At the DFT (r2SCAN) level, LaPdAg in P-62m shows a L* value of 73, an a* coordinate in CIELAB color space of 5, a CIELAB yellow-blue coordinate b* of 7 and a CIELAB chroma C* of 9.
At the DFT (r2SCAN) level, Sc2HfPt9 in P4/mmm shows a 450 nm reflectance of 60 %, a 550 nm reflectance of 59 %, a 633 nm reflectance of 57 % and a 650 nm reflectance of 55 %.
At the r²SCAN+rVV10 level, C8H5KO4 in Pca21 shows a single-crystal elastic constant C11 of 23.0 GPa, a single-crystal elastic constant C12 of 13.0 GPa, a single-crystal elastic constant C13 of 15.0 GPa, a single-crystal elastic constant C22 of 20.3 GPa, a single-crystal elastic constant C23 of 10.0 GPa and a single-crystal elastic constant C33 of 22.3 GPa.
According to DFT (r2SCAN), Sr8AgZn2 in C2/m has a shortest Sr–Zn bond length of 3.25 Å and a shortest Sr–Ag bond length of 3.41 Å.